Simulation summary

formula	system	functional	remark	result
amorphous multicomponent oxide with In, Ga and Zn cations in a mole ratio of 2:1:2	O atom (bonded to 2 In and 1 Zn; 2.45 Å from the defect) at an O vacancy with one H 2.2 Å away (charge -1; as H on metal; the missing O was bonded to 3 In and 1 Ga; the metals nearest to the vacant site are Ga at 1.6 Å, In at 2.2 Å, In at 2.5 Å, In at 2.5 Å and Ga at 3.4 Å)	DFT-r2SCAN	such values missed their lab check; a learned potential made the glass; it may ionize in a larger cell; metals trap two of the electrons, and in HSE06 such forms are almost never as stable as charge +1	C_Q(¹⁷O) 4.52 MHz; quadrupolar asymmetry parameter ηQ 0.41
indium zinc oxide (amorphous, 1 In per 2 Zn)	O atom (bonded to 2 In and 2 Zn; 2.68 Å from the defect) at an O vacancy holding one H (charge +1; as H on metal; the missing O was bonded to 2 In and 2 Zn; nearest metals Zn at 1.9 Å, In at 2.3 Å, Zn at 2.6 Å, In at 2.7 Å and Zn at 3.1 Å)	LAK on r2SCAN geometries	such values missed their lab check; a learned potential made the glass	C_Q(¹⁷O) -1.55 MHz
amorphous In-Ga oxide (In:Ga = 1:2)	O atom (bonded to 1 In and 2 Ga; 3.99 Å from the defect) at interstitial H (charge -1; as a hydroxyl; nearest metals Ga at 2.5 Å, In at 2.7 Å, Ga at 3.1 Å, In at 3.2 Å and Ga at 3.2 Å)	LAK on r2SCAN geometries	such values missed their lab check; a learned potential made the glass; the structure isn't a minimum in HSE06; metals trap two of the electrons, and in HSE06 such forms are almost never as stable as charge +1; includes a lasting rearrangement of the glass	C_Q(¹⁷O) 5.43 MHz
gallium zinc oxide (amorphous, 1 Ga per 1 Zn)	O atom (bonded to 2 Ga and 1 Zn; to 3 Ga and 1 Zn without the defect; 2.84 Å from the defect) at interstitial H (charge -1; as a hydroxyl; nearest metals Ga at 2.5 Å, Zn at 2.6 Å, Zn at 2.7 Å, Ga at 2.7 Å and Ga at 3.6 Å)	HSE06 on r2SCAN geometries	such values missed their lab check; a learned potential made the glass; metals trap two of the electrons; includes a lasting rearrangement of the glass	C_Q(¹⁷O) 5.10 MHz
indium zinc oxide (amorphous, 5 In per 1 Zn)	O atom (bonded to 4 In at 2.12 to 2.24 Å), defect-free, quenched sample 6	DFT-r2SCAN	such values missed their lab check; a learned potential made the glass	C_Q(¹⁷O) -2.15 MHz; quadrupolar asymmetry parameter ηQ 0.29
indium gallium oxide (amorphous, 2 In per 1 Ga)	O atom (bonded to 1 In and 2 Ga; 3.02 Å from the defect) at an O vacancy holding one H (charge +1; as H on metal; the missing O was bonded to 2 In and 2 Ga; nearest metals Ga at 2.0 Å, In at 2.0 Å, In at 2.2 Å, Ga at 2.5 Å and Ga at 3.7 Å)	HSE06 on r2SCAN geometries	such values missed their lab check; a learned potential made the glass	C_Q(¹⁷O) 3.89 MHz
amorphous multicomponent oxide with In, Ga and Zn cations in a mole ratio of 1:3:6	O atom (bonded to 2 Ga and 1 Zn; 2.87 Å from the defect) (the higher in coupling of 2 such) at an O vacancy holding one H (charge +1; as H on metal; the missing O was bonded to 1 Ga and 3 Zn; nearest metals Ga at 1.8 Å, Zn at 2.0 Å, Zn at 2.3 Å, Zn at 2.8 Å and Ga at 3.4 Å)	DFT-r2SCAN	such values missed their lab check; a learned potential made the glass	C_Q(¹⁷O) 5.08 MHz; quadrupolar asymmetry parameter ηQ 0.65
amorphous multicomponent oxide with In, Ga and Zn cations in a mole ratio of 2:3:1	O atom (bonded to 1 In and 2 Ga at 1.86 to 2.27 Å), defect-free, quenched sample 5	DFT-r2SCAN	such values missed their lab check; a learned potential made the glass	C_Q(¹⁷O) 5.72 MHz; quadrupolar asymmetry parameter ηQ 0.19
indium zinc oxide (amorphous, 2 In per 1 Zn)	O atom (bonded to 3 In and 1 Zn; 3.29 Å from the defect) at an O vacancy holding two H (charge +2; as one H on metal and a hydroxyl; the missing O was bonded to 4 In; nearest metals In at 1.9 Å, In at 2.0 Å, In at 2.4 Å, In at 2.6 Å and In at 3.3 Å)	LAK on r2SCAN geometries	such values missed their lab check; a learned potential made the glass; includes a lasting rearrangement of the glass	C_Q(¹⁷O) 2.83 MHz
amorphous multicomponent oxide with In, Ga and Zn cations in a mole ratio of 5:1:6	O atom (bonded to 2 In and 1 Zn at 1.94 to 2.24 Å), defect-free, quenched sample 7	DFT-r2SCAN	such values missed their lab check; a learned potential made the glass	C_Q(¹⁷O) 3.15 MHz; quadrupolar asymmetry parameter ηQ 0.28
indium gallium oxide (amorphous, 1 In per 5 Ga)	O atom (bonded to 3 Ga; 3.96 Å from the defect) at an O vacancy holding one H (charge -1; as H on metal; the missing O was bonded to 1 In and 2 Ga; nearest metals Ga at 1.7 Å, In at 1.8 Å, Ga at 2.2 Å, Ga at 3.2 Å and Ga at 3.3 Å)	HSE06 on r2SCAN geometries	such values missed their lab check; a learned potential made the glass; metals trap two of the electrons, and in HSE06 such forms are almost never as stable as charge +1	C_Q(¹⁷O) 5.54 MHz
amorphous In-Zn oxide (In:Zn = 1:1)	O atom (bonded to 2 In and 2 Zn; to 2 In and 1 Zn without the defect; 2.65 Å from the defect) at interstitial H (charge -1; as H on metal; nearest metals In at 1.9 Å, Zn at 2.0 Å, In at 2.2 Å, In at 3.0 Å and In at 3.4 Å)	DFT-r2SCAN	such values missed their lab check; a learned potential made the glass; usually not the lowest form at this charge; includes a lasting rearrangement of the glass	C_Q(¹⁷O) 1.73 MHz; quadrupolar asymmetry parameter ηQ 0.22